Calculated properties

| compound | space group | case | method | calculated Eg (direct) [eV] |
|---|---|---|---|---|
| Mg4O5Zn | I4/m | (110) surface, slab thickness = 9.4 Å | DFT (PBEsol) | 2.762 |